First-principles data

formula & case & functional & remark & initial-state O 1s core-level shift (CLS) from the mean O binding energy in the defect-free film [eV] & initial-state chemical shift of the O 1s XPS binding energy from the same atom's defect-free value [eV] \\
\hline
a-InGaZnO4 & O atom (bonded to 1 In, 2 Ga and 2 Zn; 3.25 Å from the defect) at interstitial H (charge +1; as a hydroxyl; nearest metals Zn at 2.3 Å, In at 2.5 Å, Zn at 2.6 Å, Ga at 2.6 Å and Zn at 2.8 Å) & r2SCAN & not checked against measurements; a learned potential made the glass; without the cell's charged background, about 0.2 eV higher per unit of positive charge; with the core hole its sign may differ & -0.15 & -0.06 \\